DFT results

At the DFT (PBEsol) level, P transport along the coincidence interface of Cu(111) with TaN(0001) of WC type, Ta-terminated (surface cell ratio 4:3, misorientation 30°, ε1 = -0.6% and ε2 = -0.6% in TaN) (remark: the same calculation in r2SCAN missed its lab check; an idealized interface; may depend on the cell's width) shows an activation energy in the easiest direction minus the bulk value of -0.68 eV and an effective boundary activation energy with segregation, Qgb + E_seg, minus the bulk activation energy (lowest-Q direction) of -1.43 eV.